{"formula": "RuRhPt2Al4", "sg": "P4mm", "case": "neutral Al vacancy (next to 6 Al, 4 Pt and 4 Ru), 32-atom cell", "xc": "DFT-r2SCAN", "density of states within about 0.4 eV of the Fermi energy [states/eV per atom]": 0.325}
{"formula": "hexagonal Al5Co2", "sg": "P63/mmc, #194", "case": "Pt at the Co position (PtCo) (12-fold site), sublattice concentration 1/8", "xc": "DFT (LDA)", "remark": "doubtful: it includes the strain energy of another functional's geometry", "substitutional energy [eV]": -0.75}
{"formula": "RbAu3Si", "sg": "R3m", "case": "(11-20) surface, 6.8 Å film", "xc": "DFT-HSE06", "EA [eV]": 3.08}
{"formula": "cubic AlFe2Mo (110) surface", "sg": "Fm-3m, #225", "case": "8.2 Å thick film", "xc": "DFT-PBEsol", "remark": "not the ground state", "mean nearest-neighbour distance [Å]": 2.416, "height difference between the highest and lowest nuclei in the film [Å]": 6.497, "shortest interatomic distance [Å]": 2.354}
{"formula": "monoclinic AlCu4Zn", "sg": "C2/m, #12", "case": "Cd at the Zn position (CdZn), sublattice concentration 1/6", "xc": "DFT-HSE06", "remark": "doubtful", "density of states within about 0.4 eV of the Fermi energy [states/eV per atom]": 0.215}
{"formula": "tetragonal CaIr2ScTa (100) surface", "sg": "I-4m2, #119", "case": "6.5 Å thick film", "xc": "r2SCAN+rVV10", "density of states within about 0.2 eV of the Fermi energy [states/eV per atom]": 0.915}
{"formula": "rhombohedral AgCaClSe", "sg": "R-3m, #166", "case": "Mg at the Ag position (MgAg), sublattice concentration 1/8", "xc": "rVV10", "computed widest DOS gap near the Fermi level EF [eV]": 1.308, "computed ε(lowest unoccupied) − ε(highest occupied) [eV]": 0.000}
{"formula": "tetragonal Al2AsP (110) surface", "sg": "I-42d, #122", "case": "5.9 Å thick film", "xc": "r2SCAN+D3(BJ)-ATM", "EA [eV]": 5.04}
{"formula": "cubic In2NiPd", "sg": "Fm-3m, #225", "xc": "DFT-r2SCAN", "unit-cell edge length a [Å]": 6.399}
{"formula": "trigonal Al2Ga3Y (11-20) surface", "sg": "P-3m1, #164", "case": "6.8 Å thick film", "xc": "DFT-PBEsol", "surface energy [J/m²]": 1.06}
{"formula": "monoclinic GeS4Se6Sn4", "sg": "Cm, #8", "case": "2D form, thickness of 2 layers", "xc": "r2SCAN+D3(BJ)", "ionization potential [eV]": 6.34}
{"formula": "tetragonal Ba2CrFO3 (100) surface", "sg": "P4/nmm, #129", "case": "7.9 Å thick film", "xc": "HISS", "total magnetic moment per atom [Bohr magnetons per atom]": 0.43}